DFT results

Calculations on ilmenite-type ZnGeO3 (metal: Zn, role: anode) with r²SCAN yield an average potential for zinc uptake down to 0.05 V of 0.25 V, a capacity for zinc uptake on discharge to 0.05 V of 576 mAh/g and a ΔV/V (Zn half-cell, discharged to 0.05 V) of 90 %.